compound & case & method & remark & mean Born effective charge of Si [e] & mean Born effective charge of Hf [e] & mean Born effective charge of Zr [e] & mean Born effective charge of O [e] \\
\hline
tetragonal (P42/nmc) Hf0.75Zr0.25O2 with Si on 6.25% of the cation sites & stress-free, one quasi-random Hf23Zr7Si2O64 cell & r2SCAN+rVV10 & the tetragonal cell is distorted, and is tetragonal only on average; the cell is held, and may deform if free & 3.87 & 5.23 & 5.34 & -2.58 \\